Calculations on Y(CO₃)Cl [P6̄m2] with r²SCAN yield a formation energy of -2.44 eV atom⁻¹.
Calculations on LaIrB [P2₁3] with r²SCAN yield a formation energy of -0.63 eV atom⁻¹.